Calculated properties

rutile SnO2 (P42/mnm), Hg on Sn's site, charge -1, spin 1/2, about C2h symmetry, nucleus: Sn with 6 O at 2.03 to 2.08 Å, 3.74 Å from the atom with the most spin, mean of 4 alike / HSE06 (remark: rough, as it's sensitive to the k-mesh; the isotropic part lacks core polarization) / isotropic component of the tin-119 hyperfine tensor: 39.6 MHz / axial component b of the tin-119 hyperfine tensor (A∥ = A_iso + 2b): -4.38 MHz